First-principles data

## I4/mmm La₂O₂Te(101) on Pnma SrY₂O₄(100)
r2SCAN+rVV10 results
work of separation: 0.984 J/m²
shortest nearest-neighbour distance across the interface: 2.30 angstrom
potential step due to the interface dipole: -0.0335 eV

## I4₁/a CaWO₄(001) on I4₁/amd In₂S₃(001)
r2SCAN+rVV10 results
work of separation: 0.691 J/m²
shortest nearest-neighbour distance across the interface: 2.25 angstrom
potential step due to the interface dipole: -0.309 eV